DFT results

- Fe₃Ir₁₃ [Amm2, no. 38]: DFT-PBEsol lowest optical-branch frequency at the BZ center (negative for an imaginary mode) 95.48 cm^-1
- C₉H₅N [P1̄, no. 2], external pressure of 0.5 GPa: r2SCAN+D3(BJ) lowest optical-branch frequency at the BZ center (negative for an imaginary mode) 30.44 cm^-1
- Ni2Cu2Zn [R-3m]: PET-OMat-S (machine-learned potential) lowest optical-branch frequency at the BZ center (negative for an imaginary mode) 70.14 cm^-1
- NbPt₈ [I4/mmm, no. 139]: GFN1-xTB (tight binding) lowest optical-branch frequency at the BZ center (negative for an imaginary mode) 42.01 cm^-1
- Fe₃CoNi₈ [Cmmm, no. 65]: MEAM (force field) lowest optical-branch frequency at the BZ center (negative for an imaginary mode) 112.5 cm^-1
- VAu₂ [P6/mmm, no. 191]: DFT-PBEsol (remark: not the ground state; doubtful) lowest optical-branch frequency at the BZ center (negative for an imaginary mode) 22.70 cm^-1
- Mn₂Fe₄PtNi₅ [Pmm2, no. 25]: PET-OMat-S (machine-learned potential) lowest optical-branch frequency at the BZ center (negative for an imaginary mode) 40.86 cm^-1
- C₈H₄Cl₂N₂ [C2/c, no. 15], external pressure of 8 GPa: rVV10 lowest optical-branch frequency at the BZ center (negative for an imaginary mode) 70.91 cm^-1